Computed values

(101)-oriented TlSe-type TlInSe₂ surface, t_film = 10.4 Å | DFT (r2SCAN) | ionization energy: 4.99 eV
(112̄0)-oriented InAlSb₂ surface [P3m1, no. 156], t_film = 8.9 Å | DFT (r2SCAN) | ionization energy: 5.13 eV
AcN [P63mc], (10-10) surface, 3.7 Å film | DFT-PBEsol | ionization energy: 2.03 eV
(0001)-oriented alpha-quartz GeO₂ surface, t_film = 11.6 Å | PBE+D3(BJ) | ionization energy: 8.22 eV
BiSbSeTe2 [R3m], sheet, 1 layer | revPBE+D3 (remark: doubtful) | ionization energy: 5.25 eV
(110)-oriented GaAlN₂ surface [P4/mmm, no. 123], t_film = 16.6 Å | PBE+D3(BJ) | ionization energy: 4.31 eV
Pb2SSe [R-3m], (11-20) surface, 4.2 Å film | hybrid DFT (HSE06) | ionization energy: 5.24 eV
AgCuAl2O4 [P-6m2], (11-20) surface, 5.8 Å film | vdW-DF-cx | ionization energy: 4.97 eV
MgP₂SnS₆, 2D form | DFT (r2SCAN) | ionization energy: 5.88 eV
ScGaAlN3 [P3m1], (11-20) surface, 4.8 Å film | HSE03 | ionization energy: 4.96 eV
Al₈Te₄SeS₃, 2D form | DFT (r2SCAN) (remark: doubtful) | ionization energy: 5.31 eV
(112̄0)-oriented HgMg₃S₃Se surface [P3m1, no. 156], t_film = 4.1 Å | DFT-PBE | ionization energy: 6.11 eV